First-principles data

rutile TiO2, (101) film strained 25% of the way to the lattice of SnO2, space group P1, the ideal rutile cell's axes by PBEsol on r²SCAN+rVV10 geometries (remark: not checked against measurements; its symmetry isn't settled) => avg. Ti Born effective charge (BEC, aa component) 6.09 e, mean Born effective charge Z*bb of Ti 6.10 e, Born effective charge along c averaged over all Ti ions 7.64 e, avg. O Born effective charge (BEC, aa component) -3.05 e, mean Born effective charge Z*bb of O -3.05 e, Born effective charge along c averaged over all O ions -3.82 e